Calculations on Sc8Zn (#139) with r²SCAN yield a Sc 3d orbital occupancy per atom of 1.9, a normalized first moment of the occupied Sc 3d projected density of states about EF of -0.87 eV, a Zn 3d orbital occupancy per atom of 10 and a normalized first moment of the occupied Zn 3d projected density of states about EF of -6.71 eV.
With r²SCAN, we obtain for RhSi4 (P3121) a Rh 4d orbital occupancy per atom of 8.3, a normalized first moment of the occupied Rh 4d projected density of states about EF of -4.12 eV, a Si 3p orbital occupancy per atom of 2.6 and a normalized first moment of the occupied Si 3p projected density of states about EF of -4.44 eV.
Calculations on BaPt3GeSi (#63) with r²SCAN yield a Ge 4p orbital occupancy per atom of 3.0, a normalized first moment of the occupied Ge 4p projected density of states about EF of -3.77 eV, a Si 3p orbital occupancy per atom of 2.9 and a normalized first moment of the occupied Si 3p projected density of states about EF of -4.38 eV.
With r²SCAN, we obtain for TaNbRhPt (#47) a Ta 5d orbital occupancy per atom of 3.9, a normalized first moment of the occupied Ta 5d projected density of states about EF of -2.59 eV, a Nb 4d orbital occupancy per atom of 4.2, a normalized first moment of the occupied Nb 4d projected density of states about EF of -2.54 eV, a Rh 4d orbital occupancy per atom of 8.2 and a normalized first moment of the occupied Rh 4d projected density of states about EF of -3.00 eV.
Calculations on HfNTe (#59) with r2SCAN+rVV10 yield a Hf 5d orbital occupancy per atom of 2.2, a normalized first moment of the occupied Hf 5d projected density of states about EF of -3.69 eV, a N 2p orbital occupancy per atom of 4.1, a normalized first moment of the occupied N 2p projected density of states about EF of -3.47 eV, a Te 5s orbital occupancy per atom of 1.9 and a normalized first moment of the occupied Te 5s projected density of states about EF of -10.42 eV.
Calculations on Lu3Cu3Ga8 (Immm) with r²SCAN yield a Ga 4s orbital occupancy per atom of 1.0, a normalized first moment of the occupied Ga 4s projected density of states about EF of -7.43 eV, a Ga 4p orbital occupancy per atom of 2.3 and a normalized first moment of the occupied Ga 4p projected density of states about EF of -3.98 eV.
With r2SCAN+rVV10, we obtain for RbHg3Br7 (#12) a Rb 4p orbital occupancy per atom of 6.0, a centre of gravity of the occupied Rb 4p states with respect to the top of the valence band of -9.46 eV, a Hg 5d orbital occupancy per atom of 9.9, a centre of gravity of the occupied Hg 5d states with respect to the top of the valence band of -5.82 eV, a Br 4p orbital occupancy per atom of 5.5 and a centre of gravity of the occupied Br 4p states with respect to the top of the valence band of -1.59 eV.
Calculations on RbTb(SeO4)2 (P-3) with r²SCAN yield a Rb 4p orbital occupancy per atom of 6.0, a centre of gravity of the occupied Rb 4p states with respect to the top of the valence band of -7.78 eV, a Tb 5d orbital occupancy per atom of 1.2, a centre of gravity of the occupied Tb 5d states with respect to the top of the valence band of -3.12 eV, a Se 4p orbital occupancy per atom of 1.4 and a centre of gravity of the occupied Se 4p states with respect to the top of the valence band of -5.03 eV.
With r2SCAN+rVV10, we obtain for C10H16ClNO (#4) a N 2p orbital occupancy per atom of 3.5, a centre of gravity of the occupied N 2p states with respect to the top of the valence band of -7.15 eV, a Cl 3p orbital occupancy per atom of 5.7 and a centre of gravity of the occupied Cl 3p states with respect to the top of the valence band of -0.93 eV.
Calculations on Y2RhIrAl (Imm2) with r²SCAN yield an Al 3p orbital occupancy per atom of 2.1 and a normalized first moment of the occupied Al 3p projected density of states about EF of -3.22 eV.
Calculations on CaGdNi2Zn (#44) with r²SCAN yield a Zn 3d orbital occupancy per atom of 10 and a normalized first moment of the occupied Zn 3d projected density of states about EF of -7.30 eV.
Calculations on Hf4CoN2 (#63) with r²SCAN yield a Hf 5d orbital occupancy per atom of 2.8, a normalized first moment of the occupied Hf 5d projected density of states about EF of -2.82 eV, a Co 3d orbital occupancy per atom of 7.8, a normalized first moment of the occupied Co 3d projected density of states about EF of -2.23 eV, a N 2p orbital occupancy per atom of 4.1 and a normalized first moment of the occupied N 2p projected density of states about EF of -5.26 eV.
With r2SCAN+U, we obtain for Li2MnO2F (#2) a Mn 3d orbital occupancy per atom of 5.0, a centre of gravity of the occupied Mn 3d states with respect to the top of the valence band of -3.72 eV, an O 2p orbital occupancy per atom of 5.2, a centre of gravity of the occupied O 2p states with respect to the top of the valence band of -3.53 eV, a F 2p orbital occupancy per atom of 5.8 and a centre of gravity of the occupied F 2p states with respect to the top of the valence band of -4.56 eV.
Calculations on YMgAu2Ga2 (P-3m1) with r²SCAN yield a Ga 4p orbital occupancy per atom of 2.8 and a normalized first moment of the occupied Ga 4p projected density of states about EF of -3.01 eV.
With r2SCAN+U, we obtain for Ba5Co4MnO14 (#4) a Ba 5p orbital occupancy per atom of 5.9, a centre of gravity of the occupied Ba 5p states with respect to the top of the valence band of -11.15 eV, a Co 3d orbital occupancy per atom of 7.0, a centre of gravity of the occupied Co 3d states with respect to the top of the valence band of -3.81 eV, a Mn 3d orbital occupancy per atom of 4.8 and a centre of gravity of the occupied Mn 3d states with respect to the top of the valence band of -4.39 eV.
With r²SCAN, we obtain for Mg2SiS4 (#121) a Si 3p orbital occupancy per atom of 2.2, a S 3p orbital occupancy per atom of 5.0 and a centre of gravity of the occupied S 3p states with respect to the top of the valence band of -1.83 eV.